Computed values

With PBEsol ΔSCF on r2SCAN geometries, we obtain for the C$_\text{O}$-Cl$_\text{O}$ complex in monoclinic ZrO$_{2}$ (space group P2$_{1}$/c) (charge +3, on the O site with 3 Zr at 2.05 to 2.16 Å, atom: Cl with 6 Zr at 2.45 to 3.30 Å and 8 O at 2.74 to 3.09 Å, part of the defect) (remark: such values missed their lab check, which had only other elements) a ΔE$_{B}$(Cl 2p) relative to Cl_O (q = +1) of 0.38 eV.
With HSE06 ΔSCF on r2SCAN geometries, we obtain for the Cl$_\text{O}$-Mg$_\text{Ga}$ complex in β-Ga$_{2}$O$_{3}$ (charge 0, on the Ga site with 6 O at 1.94 to 2.07 Å and the O site with 3 Ga at 1.84 to 1.94 Å, atom: Cl with 2 Ga at 2.24 to 2.38 Å, 1 Mg at 2.40 Å and 3 O at 2.84 to 2.87 Å, part of the defect) (remark: such values missed their lab check, which had only other elements) a ΔE$_{B}$(Cl 2p) relative to Cl_O (q = +1) of -0.47 eV.